Calculated properties

Compound  Symmetry  Theory  Volume from machine-learning force field relaxation without DFT refinement [Å³ per atom]  Formation energy E_f from a purely MLIP-based relaxation [eV/atom]  Energy above hull (E_hull) from relaxation with only a machine learning interatomic potential [meV per atom]
BSi3V2Zr3  P63/mcm, hexagonal  a learned potential, which relaxed it where DFT didn't  15.07  -0.781  89